Simulation summary

According to HSE06 on r²SCAN geometries, a Ga atom (bonded to 4 O; 3.63 Å from the defect) at interstitial H (charge -1; as H on metal; nearest metals Zn at 1.7 Å, Zn at 1.7 Å, Zn at 2.6 Å, Zn at 2.8 Å and Zn at 3.3 Å) in InGaZnO4 with an amorphous structure (remark: such values missed their lab check; a learned potential made the glass; usually not the lowest form at this charge; includes a lasting rearrangement of the glass) has a quadrupole coupling C_Q of ⁷¹Ga of 12.5 MHz.